According to HSE06, InGa5Al4P6Sb4 (space group Cm) (remark: doubtful: it includes the strain energy of another functional's geometry) has an energy of mixing from In3Al2P3Sb2 and Ga3Al2P3Sb2 in the R3m structure of -2.403 meV/atom.
At the HSE06 level, monoclinic In3Ga3Al4P6Sb4 (space group Cm, #8) (remark: doubtful: it includes the strain energy of another functional's geometry) shows an energy of mixing from In3Al2P3Sb2 and Ga3Al2P3Sb2 in the R3m structure of 3.880 meV/atom.
According to PBEsol, monoclinic In5GaAl4P6Sb4 (space group Cm, #8) has an energy of mixing from In3Al2P3Sb2 and Ga3Al2P3Sb2 in the R3m structure of 10.77 meV/atom.